formula; symmetry; method; valley splitting Δ_v of the valence band edge at the HSE06 level [meV]; HSE06 Rashba fraction of the CBM spin texture [%]; relative weight of the Rashba component in the HSE06 valence-band-edge spin texture [%]
Ge2As2Te5; P-3m1, No. 164; HSE06 with spin-orbit coupling; 0.000; 0.00; 0.00